Calculations on CaLaGaSi (space group Amm2) with vdW-DF3-opt1 yield an E_form of -0.7 eV/atom.
Calculations on ordered Nb0.8Ta0.2C (space group I4/m) with PET-OMAD-S (machine-learned potential) yield an E_form of -0.6 eV/atom.
With DFT-r2SCAN, we obtain for Ni5Al2In intermetallic (space group Cmmm) an E_form of -0.4 eV/atom.
Calculations on Ti4RuPd intermetallic (space group P4/mmm) with DFT-PBEsol yield an E_form of -0.5 eV/atom.
With PET-MAD-S 1.6 (machine-learned potential), we obtain for InCuSeS (space group P-4) an E_form of -0.6 eV/atom.
With DFT-r2SCAN, we obtain for titanium cobalt iridium silicide (TiCo2IrSi5) (space group P3m1) an E_form of -0.5 eV/atom.
Calculations on magnesium tantalum oxide (Mg3TaO4) (space group Cmmm) with MACE-MPA-0 (machine-learned potential) yield an E_form of -2.3 eV/atom.
With rev-vdW-DF2, we obtain for Ti2TaS2Se4 (space group P3m1) an E_form of -1.1 eV/atom.
With RPA@r²SCAN, we obtain for zirconium tantalum silicide (Zr3TaSi2) (space group P-3m1) an E_form of -0.5 eV/atom.
Calculations on barium tin telluride (Ba2SnTe5) (space group Cm) with DFT-HSE06 (remark: doubtful: it includes the strain energy of another functional's geometry) yield an E_form of -1.0 eV/atom.
Calculations on SrCuF4 (space group I41/a) with optB88-vdW (remark: doubtful: it includes the strain energy of another functional's geometry) yield an E_form of -3.0 eV/atom.
Calculations on FePt3Ni2 intermetallic (space group P1) (P1 order) with DFT (LDA) (remark: doubtful: it includes the strain energy of another functional's geometry) yield an E_form of -0.1 eV/atom.
Calculations on HfIrIn5 intermetallic (space group P4/mmm) with MS-PBEl (remark: doubtful: it includes the strain energy of another functional's geometry) yield an E_form of -0.2 eV/atom.
With r²SCAN+SOC, we obtain for MgCd2Sc6Pb3 intermetallic (space group C2/m) an E_form of -0.4 eV/atom.
Calculations on francium hafnium chloride (Fr2HfCl6) (space group P-3m1) with DFT-r2SCAN yield an E_form of -2.3 eV/atom.
Calculations on vanadium manganese cobalt germanide (VMnCoGe) (space group P4mm) with TM yield an E_form of -0.3 eV/atom.
Calculations on ZnTiN2 (space group P3m1) with r²SCAN+rVV10 (remark: doubtful: it includes the strain energy of another functional's geometry) yield an E_form of -1.1 eV/atom.
With AM05, we obtain for Mn2V3Pt2Ni3 intermetallic (space group P4/mmm) (remark: doubtful: it includes the strain energy of another functional's geometry) an E_form of -0.2 eV/atom.
With DFT-r2SCAN, we obtain for BaLi2GeO4 (space group I-42m) an E_form of -2.4 eV/atom.
With OFR2, we obtain for ordered Ti0.5Zr0.5WC2 (space group P2/m) (remark: doubtful: it includes the strain energy of another functional's geometry) an E_form of -0.5 eV/atom.
With WC, we obtain for strontium palladium iron arsenide (SrPdFeAs2) (space group F222) (remark: doubtful: it includes the strain energy of another functional's geometry) an E_form of -0.6 eV/atom.
Calculations on ZrIn6 (space group Fm-3m) with OFR2 yield an E_form of -0.1 eV/atom.
With DFT-r2SCAN, we obtain for YbCs2BrCl3 (space group Cmmm) an E_form of -2.5 eV/atom.
With SCAN+rVV10, we obtain for Mn5B2Si (space group I4/mcm) (remark: doubtful: it includes the strain energy of another functional's geometry) an E_form of -0.4 eV/atom.
With PET-OMat-S (machine-learned potential), we obtain for NdLa3Te4Cl4 (space group P-1) an E_form of -2.0 eV/atom.
With DFT-r2SCAN, we obtain for AgAl6Sn intermetallic (space group P4/mmm) an E_form of 0.2 eV/atom.
Calculations on CdGeS2 (space group P4/mmm) with GAM yield an E_form of -0.2 eV/atom.
Calculations on zincblende CaAs with PET-MAD-S 1.6 (machine-learned potential) yield an E_form of -0.4 eV/atom.
Calculations on rubidium manganese bromide (Rb2MnBr4) (space group I4/mmm) with MACE-MPA-0 (machine-learned potential) (remark: not the ground state) yield an E_form of -1.5 eV/atom.
With DFT-PBEsol, we obtain for ordered Au2SiTe0.5Se2.5 (space group Cm) an E_form of 0.0 eV/atom.
With TPSS, we obtain for AuCu5Sn2 intermetallic (space group Pmm2) (remark: doubtful: it includes the strain energy of another functional's geometry) an E_form of 0.0 eV/atom.
With PET-OMAD-S (machine-learned potential), we obtain for TiPt2Al intermetallic (space group Fm-3m) an E_form of -0.9 eV/atom.